Calculated properties

TaW₂ (space group Fmmm, No. 69), (100) surface, d_slab = 6.4 Å / GGA-PBE (remark: doubtful: the cell's symmetry or starting geometry may have kept it from a lower structure) / mean density of states in a window of roughly ±0.2 eV centred on EF 1.249 states/eV per atom
Zr₅Al₂C₃ (space group C2/m, No. 12), nitrogen replacing carbon (site 2 of 2), 1 out of 9 / GGA-PBEsol / mean density of states in a window of roughly ±0.4 eV centred on EF 0.332 states/eV per atom
IrSi2 (space group Fm-3m), (111) surface, 9.8 Å film / PET-OMat-S (machine-learned potential) / E_surf 0.96 J/m²
In6P4AsSb (space group Cm), Se substituting for P (site 1 of 4), 25% Se / r²SCAN / lattice parameter a 22.65 Å / unit-cell parameter b 4.355 Å / c 7.511 Å / average bond length at the dopant site (4 nearest neighbors) 2.758 Å / ΔV_atom/V_atom 5.033 %
rock salt thallium bromide (space group Fm3̄m, No. 225), neutral hydrogen interstitial, bromine-rich, 32 atoms/cell / LDA (remark: doubtful: it includes the strain energy of another functional's geometry) / formation enthalpy 1.98 eV
Ge₇Si₅ (space group R3, No. 146), aluminum replacing silicon (site 1 of 5), 1 out of 10 / GGA-PBEsol / calculated occupied-unoccupied gap 0.000 eV
TiNiCd (space group P6̄2m, No. 189) / GGA-PBEsol / cell volume per atom 14.9 Å³/atom
AsP (space group R3m, No. 160), (112̄0) surface, d_slab = 16.3 Å / PBE+D3(BJ) / electron work function 4.75 eV